Calculated properties

## β-Si<sub>3</sub>N<sub>4</sub>(0001) with NH<sub>2</sub> and NH coverages of 6.0 and 6.0 nm⁻², band of the scissor of CH2 bonded to C and Si (one mode per cell) at the reacting site after the step N-H* + Si(nPr)Cl3 → N-Si(nPr)Cl2* + HCl, 1.5 nm² cell
PBEsol results
remark: not checked against measurements; the product may have lower forms
IR band intensity per simulation cell (electric field along the surface normal): 0.3 km/mol

## am-InGaZnO<sub>4</sub>, O atom (neighbours In at 2.09 Å (which has 5 O), In at 2.10 Å (5 O), In at 2.14 Å (5 O); 2.63 Å from the defect) at an O vacancy (charge +2; the missing O was bonded to 2 In and 2 Zn; nearest metals Zn at 2.2 Å, In at 2.4 Å, In at 2.4 Å, Ga at 3.0 Å and Zn at 3.5 Å), 1 eV broadening, energy scale calibrated to ZnO's measured peak
LAK with a full core hole on r2SCAN geometries results
remark: such values missed their lab check; a learned potential made the glass; includes a lasting rearrangement of the glass
leading-edge position of the O K-edge XAS at σ<sub>abs</sub> = 0.25 Mb: 530.95 eV
O K-edge XAS centroid (528–548 eV): 538.34 eV
position of the 1st of 4 absorption peaks at the O K edge: 532.1 eV
energy of the 2nd of 4 peaks in the O K-edge XANES: 536.3 eV
E<sub>peak</sub> (O K-edge absorption, peak 3 of 4): 538.4 eV
O K-edge XAS peak position (4th of 4 peaks): 546.9 eV

## Ir(111) whose terrace holds 5.9 Cl atoms per nm², etch step *IrCl3 + *Cl → IrCl4(g) (the Ir is an adatom, and takes Cl from the terrace), 1.02 nm² cell
RPBE//r2SCAN+rVV10 results
remark: not checked against measurements
ΔE<sub>rxn</sub> (to adsorbed products): 0.58 eV
reaction energy with the product kept adsorbed in its lowest-energy geometry found: 0.30 eV

## SiC (space group P6<sub>3</sub>mc, No. 186), hafnium substituting for silicon at a (0001) quadruple Shockley-type stacking fault, (4,4) in Zhdanov notation,, 4H polytype, Zhdanov numbers counted towards the Si face, charge 0
HSE06 on r2SCAN geometries (VASP) results
remark: not checked against measurements
ΔE<sub>seg</sub> = E(site nearest fault plane) − E(bulk cubic site): 0.216 eV
segregation energy at the most favorable site near the fault (relative to the bulk cubic site, negative if bound): 0.011 eV

## α-cristobalite SiO<sub>2</sub>(101) surface with 4.9 single silanol groups per nm², C atom (in C4H13N2Zr; bonded to 3 H and N; C-N 1.44 Å) of the adsorbed product of the step O-Zr(NMe2)3* → O-ZrH(NMe2)2* + MeN=CH2 (earlier: Zr(NMe2)4 binds at O-H and loses NMe2 as HNMe2), coverage 0.61 per nm²
PBEsol ΔSCF on r2SCAN+rVV10 geometries results
remark: its lab check passed, but had no case like this; the product may have lower forms
C 1s core-electron binding energy (CEBE) from the adsorbate-free substrate's vacuum level on a scale anchored to one measured line: 291.41 eV

## loss of a C atom from CH<sub>3</sub>C* to the Ru(10-11) surface, leaving CH<sub>3</sub>* + C*
RPBE//rev-vdW-DF2 results
intrinsic activation energy of the surface step, from the adsorbed reactant: 1.35 eV

## amorphous HfO<sub>2</sub> surface bearing 6.7 OH groups per nm², tetrakis(dimethylamido)hafnium adsorbed on a full inhibitor layer of iodoethane (bound by EtI → C2H5* + I*; 1.7 per nm²), 1.19 nm² cell
r2SCAN+rVV10 results
remark: crowded by its periodic images; one patch of a glass that a learned potential made
shortest distance from the molecule's Hf to an inhibitor's I: 3.16 Å
d<sub>min</sub>(Hf_molecule–O_surface): 2.32 Å
d<sub>min</sub>(N_molecule–Hf_surface): 2.27 Å
z-position of the precursor Hf relative to the top heavy atom of the undisturbed layer: 0.8 Å
sum of the Bader net atomic charges over the adsorbed molecule: 0.03 e

## hydroxylated α-Al<sub>2</sub>O<sub>3</sub>(0001) surface with 15.3 bridging OH groups per nm², Cl atom (in Cl2Hf; bonded to Hf) of the adsorbed product of the step O-H* + O-HfCl3* → (O)2HfCl2* + HCl (earlier: HfCl4 binds at O-H and loses Cl as HCl), coverage 0.73 per nm²
r2SCAN ΔSCF on r2SCAN+rVV10 geometries results
remark: its lab check passed, but had no case like this; the product may have lower forms
Cl 2p3/2 core-electron binding energy (CEBE) from the adsorbate-free substrate's vacuum level on a scale anchored to one measured line: 202.35 eV

## Si2N2O (space group Cmc21), Ti on Si's site, charge -1, spin 1/2, about C1 symmetry, nucleus: Ti with 1 O at 1.84 Å and 3 N at 1.95 to 1.97 Å, part of the defect and with the most spin
r2SCAN on HSE06 geometries results
remark: not checked against measurements
⁴⁷Ti quadrupolar coupling constant: 33.4 MHz

## Si, Cr<sub>i</sub>–Al<sub>Si</sub> center, charge +1, spin 2, about Cs symmetry, nucleus: Si with 4 Si at 2.33 to 2.36 Å, 4.86 Å from the atom with the most spin, mean of 2 alike
HSE06 results
remark: the isotropic part lacks core polarization
weakest principal silicon-29 hyperfine coupling: -4.72 MHz
²⁹Si principal hyperfine coupling constant (intermediate in magnitude): -4.83 MHz
silicon-29 hyperfine interaction along the principal axis of strongest coupling: -5.69 MHz

## Si-terminated TiSi<sub>2</sub>(111) surface (C54 structure) dosed in turn with Ti(CH<sub>3</sub>)Cl<sub>3</sub>, SiHCl<sub>3</sub> and H<sub>2</sub> during thermal ALD of TiSi<sub>2</sub>, doses: 10 Pa for 2 s then 100 Pa for 10 s then 100 Pa for 10 s, with 5 s purges
a mean-field microkinetic model on rev-vdW-DF2 (worse than guessing on published processes) results
remark: this model missed its lab check; the model has no sink for the precursor's carbon, so any that stays limits growth; saturation is unsure, as dense layers rebuild the surface; no growth of TiSi2, with solid C favoured; that may be false, as this functional puts deposition too far uphill
net areal density of Si atoms added per cycle at 200 °C: -0.083 atoms/nm²
net areal density of Ti atoms added per cycle at 200 °C: -0.041 atoms/nm²

## NH<sub>2</sub>NH adsorbed on the Mo(110) surface precovered with 5.3 × 10^14 Cl atoms/cm², 1.12 nm² cell
r2SCAN+rVV10//rev-vdW-DF2 results
remark: the same calculation in rev-vdW-DF2 missed its lab check on clean surfaces; the layer rearranges into a higher form than its reference, and a lower one may exist
formation energy with NH<sub>3</sub>(g) and H<sub>2</sub>(g) as reference states: 0.21 eV
ΔΔE_ads vs. clean surface (positive = weaker binding): 0.56 eV

## In-Ga-Zn oxide (amorphous, 3:1:2 metal atomic ratio), H atom (neighbours In at 1.86 Å (which has 4 O), In at 2.01 Å (5 O); nearest O at 2.75 and 2.77 Å) at an O vacancy holding two H (charge +1; as two H on metals; the missing O was bonded to 2 In, 1 Ga and 1 Zn; nearest metals In at 2.1 Å, In at 2.1 Å, Ga at 2.3 Å, Zn at 2.8 Å and Ga at 3.3 Å)
HSE06 on r2SCAN geometries results
remark: a learned potential made the glass; this form is never the stable one in HSE06
s-orbital spin population in the atom's PAW sphere: 0.001 electrons

## NiCl<sub>2</sub> bulk phase (space group R-3m), etch reaction NiCl2(s) + HBr(g) → NiClBr(g) + HCl(g)
HSE06-D3(BJ)//r2SCAN+rVV10 results
remark: only r2SCAN+rVV10 has a lab check's verdict
energy change of the overall reaction per etched atom: 2.41 eV

## gas-phase reaction Zr(iBu)4 → Zr(iBu)3 + iBu
a collision-limit estimate on r2SCAN-D4//PBE0-D3(BJ) results
remark: not checked against measurements
upper bound on log10(k∞/s⁻¹) at 200 °C: -10.0
upper bound on log10(k∞/s⁻¹) at 300 °C: -4.6
upper bound on log10(k∞/s⁻¹) at 400 °C: -0.8

## α-AlF<sub>3</sub>(01-12), 5c site, reaction Al* + 3 F* + CH3SH(g) → Al vacancy + AlF2(SCH3)(g) + HF(g) at a top Al atom (originally bonded to 5 F), 1.92 nm² cell
RPBE//r2SCAN+rVV10 results
remark: r2SCAN+rVV10 missed its lab check on which materials etch
energy change of the overall reaction per etched atom: 3.91 eV

## gaseous Rh(N2)⁻, singlet, anion of: (dinitrogen)rhodium
ωB97X-D3(BJ) results
zero-point energy: 0.202 eV

## hybrid organosilica glass (SiCOH) with CH<sub>2</sub> substituted for one in four bridging oxygens (simulation cell Si<sub>32</sub>C<sub>16</sub>O<sub>48</sub>H<sub>32</sub>), reaction Si-O + HF → Si-F + H-O of one molecule with one Si-O bond, at one 1.62 Å bond picked for a low product, with the attacked Si bonded to 4 O, and the leaving O to 2 Si at an angle of 162° to the bond
PBE0-D3(BJ) on r2SCAN+rVV10 geometries results
remark: the glass is a bond-switching model
theoretical supercell bandgap at the Γ point prior to insertion of the molecule: 7.01 eV
theoretical supercell band gap at Γ with the unreacted molecule nearby: 7.00 eV
theoretical Γ-point band gap of the cell at the transition state: 7.02 eV
theoretical band gap E<sub>g</sub> of the simulation cell (Γ point, product): 7.03 eV

## RhCl(PF3) on O-precovered Rh(111) (6.0 O/nm²), 1.01 nm² cell
rev-vdW-DF2 results
remark: this method missed its lab check on clean surfaces
formation energy E<sub>f</sub> with respect to solid rhodium and gaseous HCl, HF, PH<sub>3</sub> and H<sub>2</sub>: -2.31 eV
ΔΔE_ads vs. clean surface (positive = weaker binding): 0.90 eV

## one added water molecule (whole or as two hydroxyls) in amorphous In-Ga-Zn oxide (In:Ga:Zn = 4:2:3), at a site beside a void where it rests at charge 0 as two hydroxyls, with O bonded to Zn at 2.12 Å, In at 2.18 Å, In at 2.21 Å, and O bonded to In at 2.19 Å, In at 2.25 Å, In at 2.43 Å, Fermi level at the conduction band minimum, against water vapour
HSE06 (relaxed in HSE06) results
remark: a learned potential made the glass; not checked against measurements, and a related check on crystals missed; without dispersion; one site in one model
formation energy in charge state 0: -0.90 eV

## gaseous SiH2(vinyl)⁺, singlet, cation of: dihydrido(vinyl)silicon
ωB97X-D3(BJ) results
zero-point energy: 1.611 eV
minimum harmonic frequency ω<sub>min</sub>: 224 1/cm
highest harmonic vibrational frequency: 3250 1/cm